Task: estimate the rev-vdW-DF2 result for adsorbed CCHCHCC on Si/Ti-terminated Ti5Si3(0001) (remark: this method missed its lab check).
Answer: formation energy relative to CH4(g) and H2(g) 5.12 eV

Task: estimate the PBE0-D3(BJ)//ωB97X-D3(BJ) result for gaseous Co(SiHCl2)(tmeda)Cl (tmeda: tetramethylethylenediamine).
Answer: spin-state splitting ΔE_DQ = E(doublet) − E(quartet) 45.2 kJ/mol

Q: What does transition-state theory on PBEsol give for a single Al adatom on V(110) (remark: the same calculation in r2SCAN+rVV10 missed its lab check on barriers; only a scale, as the barrier is under 3 kT)?
A: The per-path rate constant for hopping in the lowest-barrier direction at 25 °C is 2.1e+11 s⁻¹, the per-path rate constant for hopping in the lowest-barrier direction at 100 °C is 3.5e+11 s⁻¹, the per-path rate constant for hopping in the lowest-barrier direction at 250 °C is 6.3e+11 s⁻¹ and the per-path rate constant for hopping in the lowest-barrier direction at 400 °C is 8.8e+11 s⁻¹.

Q: What does r²SCAN+rVV10 give for polar o-ZrO2 co-doped on the cation sublattice with Mg (6.25%) and Ta (12.5%) (stress-free, one quasi-random Zr26Ta4Mg2O64 cell)?
A: The volume per cation site is 33.39 Å3 and the mean displacement of the anions along the polar axis from the cubic fluorite positions is 0.275 Å.